Simulation summary

Q: What does DFT (r2SCAN) give for In3 Pt2 Sc2 Y1 in Amm2?
A: The density of states at the Fermi level is 0.56 per eV per atom.

Task: estimate the DFT (r2SCAN) result for Hg1 Ru4 Sc5 in P4/mmm.
Answer: λ_dip (reflectance) 660 nm and dip reflectance 40 %

Task: estimate the DFT (r2SCAN) result for Ba1 O1 Sc2 Sn2 in P4/mmm.
Answer: ⟨ε_2^inter⟩ (800–2500 nm) 11

Q: What does r2SCAN+rVV10 give for rock-salt europium(II) telluride?
A: The tellurium 5p band centre (filled states only, Fermi level at zero) is -3.22 eV.

Task: estimate the r2SCAN+U+rVV10 result for Cd1 Cl8 Mn2 Sn1 in P2/m.
Answer: DOS effective mass m_d* of the conduction band 2.3 m0, effective conduction band density of states (300 K) 9e+19 per cm³, E(next same-spin CB) − E(lowest CB) 0.19 eV, effective hole mass 1.3 m0, m_h* (DOS) 2.4 m0 and N_V (300 K) 9.3e+19 per cm³

Task: estimate the DFT (r2SCAN) result for La2MgIn8 in P4/mmm.
Answer: Mg–In nearest-neighbor distance 2.92 Å, nearest-neighbour In–In distance 3.20 Å and La–In nearest-neighbor distance 3.33 Å

Task: estimate the r2SCAN shifted to the HSE06 gap result for Cu2 S2 Se1 Zr1 in C2/m.
Answer: calculated excess of the optical onset over the energy gap 0.29 eV, direct absorption onset at α = 10 μm⁻¹ 2.14 eV, absorption coefficient at 589 nm from direct transitions 9.7 per μm and limiting efficiency of a 0.5-micrometre-thick solar cell based on the direct absorption spectrum 24.0 %

Task: estimate the DFT (r2SCAN) result for Li2(SH)(SeH) in Pm.
Answer: V/N 17.1 Å^3/atom